Calculated properties

rev-vdW-DF2 predicts that rhombohedral ZrBr in R-3m, no. 166 has a closest Br-Zr contact of 2.775 Å and a minimum Zr-Zr distance of 3.089 Å.